Calculated properties

compound & space group & case & functional & remark & result \\
\hline
cleavage of the Al–As bond by HF in water for the Al(OH)$_{2}$(H$_{2}$O)-AsH$_{2}$ cluster model of AlAs & - & 3 additional explicit water molecules, 1 M etchant, pathway in which the metal first binds the incoming group & ωB97M-V/SMD//B3LYP-D4 & this method missed its lab check; the metal has fewer neighbors than in many solids, so may react far more easily than its film; the metal may hold too few waters; ωB97M-V's barriers on metals are below measured ones & gas-phase electronic component of the free-energy barrier at 25 °C 58.6 kJ/mol; continuum solvation correction ΔΔG_solv to the free-energy barrier at 25 °C 0.0 kJ/mol; ZPE contribution to ΔG‡ at 25 °C -10.7 kJ/mol; thermal enthalpy part of the Gibbs energy barrier at 25 °C -3.0 kJ/mol; entropic barrier −TΔS‡ at 25 °C 7.8 kJ/mol \\
gaseous TeMe2 & - & name: dimethyltellurium & G0W0@ωB97X-D3(BJ)//ωB97X-D3(BJ) & not checked against measurements & binding energy of occupied level 2 counted down from the HOMO, degenerate levels counted once 10.4 eV; binding energy of occupied level 3 counted down from the HOMO, degenerate levels counted once 11.5 eV; binding energy of occupied level 4 counted down from the HOMO, degenerate levels counted once 14.4 eV; binding energy of occupied level 5 counted down from the HOMO, degenerate levels counted once 14.9 eV; binding energy of occupied level 6 counted down from the HOMO, degenerate levels counted once 18.0 eV; binding energy of occupied level 7 counted down from the HOMO, degenerate levels counted once 22.5 eV \\
initially clean Al(111) surface with F at a coverage of 29.0 × 10¹⁴ cm⁻² & - & recoil ejection of F from the surface, 0.83 nm² slab at 0 K, outermost F launched along the outward normal, 2 bonds to substrate Al & r²SCAN molecular dynamics & not checked against measurements & outward E$_{kin}$ of F after escape (estimate for 11.44 eV recoil) 1.68 eV \\
hydrogen in-diffusion at the stepped Ir(211) surface & - & adsorbed hydrogen at 15.1 atoms/nm² (11 per cell), the least strongly bound atom entering from its preferred surface site to the preferred site 0–2.15 Å deep, co-adsorbates left on the surface, classical over-barrier hopping without tunneling & rev-vdW-DF2 + harmonic transition-state theory & not checked against measurements; a lower route may have been missed & base-10 logarithm of the rate constant in s⁻¹ at 200 °C -1.6; base-10 logarithm of the rate constant in s⁻¹ at 300 °C 1.0; base-10 logarithm of the rate constant in s⁻¹ at 400 °C 2.8 \\
RuO$_{2}$ & P4$_{2}$/mnm & He bound to the Ru vacancy, He coordinated by 6 O & DFT (r2SCAN) & run without spin, though r2SCAN would give the crystal moments & d$_{min}$(He-O) 2.14 Å; distance from He to the nearest ideal Ru lattice site (vacant) 0.00 Å \\
amorphous MgSiO$_{3}$ network & - & reaction Si-O + H2 → Si-H + H-O of one molecule with one Si-O bond, one bond selected for low product energy, r = 1.62 Å, CN(attacked Si) = 4 O, CN(leaving O) = 1 Si + 2 Mg, angles to the bond at the leaving atom 91° and 170° & r²SCAN on r²SCAN+rVV10 geometries & the same calculation in r2SCAN+rVV10 missed its lab check on reaction energies; a learned potential made the glass; other bonds change too; the search is unsure in glasses with a metal & product-state energy with the free molecule plus empty glass as the zero of energy (negative = more stable) 0.46 eV \\
otherwise H-terminated GaN(0001) & - & reaction Zn(C2H5)2(g) + NH2* → NH(ZnC2H5)* + C2H6(g) (exchange with a surface group; the two bonds swap partners) at a surface Ga atom, H on 3 of every 4 surface atoms, including a neighbouring Ga, 1.05 nm² slab cell & rev-vdW-DF2//r²SCAN+rVV10 & not checked against measurements; the surface rearranged as it relaxed & E$_{ads}$ before reaction (negative = bound) -0.47 eV; reaction energy from separated reactants to separated products -0.59 eV; reaction energy excluding product desorption (separated reactants to adsorbed products) -0.97 eV; desorption energy of the volatile product 0.38 eV \\
gas-phase dissociative electron attachment e⁻ + Cu(acac)(C2Me2) → Cu(C2Me2)⁻ (as loosely held pieces) + acac & - & C2Me2: 2-butyne, acac: acetylacetonato & ωB97M-V//ωB97X-D3(BJ) & not checked against measurements & thermochemical threshold E$_{th}$(0 K) 3.70 eV \\